{"formula": "ScZrNi2", "sg": "Fm-3m", "xc": "optB86b-vdW", "electronic DOS in a window of about ±0.2 eV centered on the Fermi energy [states/eV per atom]": 0.905, "mean Fermi speed [10⁵ m/s]": 3.697}
{"formula": "AuCuPd4", "sg": "P4/mmm, no. 123", "xc": "DFT-PBEsol", "electronic DOS in a window of about ±0.2 eV centered on the Fermi energy [states/eV per atom]": 1.308, "G_VRH [GPa]": 52.79, "Young's modulus E in the Hill approximation [GPa]": 145.2, "elastic constant C11 [GPa]": 285.1, "elastic constant C12 [GPa]": 125.5, "elastic constant C13 [GPa]": 175.4}